Simulation summary

HfZrO4 (space group Pc), W on Hf's site next to a vacancy of Zr, polar orthorhombic phase, Hf and Zr in alternate (001) planes, charge -3, spin 1/2, about C1 symmetry, nucleus: W with 7 O at 1.77 to 2.50 Å, part of the defect and with the most spin by PBEsol on HSE06 geometries (remark: transition-metal guests' couplings missed their lab check; the orbital term is left out, and may be large; the isotropic part lacks core polarization) => axial hyperfine parameter b for ¹⁸³W (with A∥ = a + 2b) -31.7 MHz